Calculated properties

NbVS6 (P-1, triclinic)
functional: r2SCAN+rVV10
density-of-states mass of the electrons: 1.95 mₑ
electron mass in the lightest direction: 0.36 mₑ
electron mass in the heaviest direction: 14.75 mₑ
electrons' distance to the next band at their edge: 0.14 eV
density-of-states mass of the holes: 6.64 mₑ
hole mass in the lightest direction: 1.63 mₑ

NaMnCrBr6 (P312, trigonal)
functional: r2SCAN+U+rVV10
density-of-states mass of the electrons: 2.30 mₑ
electrons' least distance to the next band, among the states near their edge: 0.16 eV
electron mass in the lightest direction: 0.93 mₑ
electron mass in the heaviest direction: 1.93 mₑ
electrons' distance to the next band at their edge: 0.17 eV
density-of-states mass of the holes: 4.89 mₑ